We ran r2SCAN+rVV10 with HSE06 band edges on AlGaAs2(001) [zincblende (100)] contacted by TiAlN2(001) [rock salt (100)] (remark: this method failed a lab check: a barrier's change between two metals on one substrate) and found that its Schottky barrier to the conduction band is 0.742 eV and its Schottky barrier to the valence band is 1.01 eV.
When a NbSe2(0001)/hexagonal BN(0001) junction is calculated with r2SCAN+rVV10 (remark: this method failed a lab check: work of separation), the work of separation is 0.344 J/m2.
When InSiTe3(0001) contacted by Fe(111) is calculated with r2SCAN+rVV10 with HSE06 band edges (remark: this method failed a lab check: a barrier's change between two metals on one substrate), the Schottky barrier to the conduction band is 0.231 eV and the Schottky barrier to the valence band is 0.642 eV.
We ran r2SCAN on the (116) surface of Ba2Zn3As2O2 [I4/mmm] and found that its specific surface energy is 0.7 J/m2.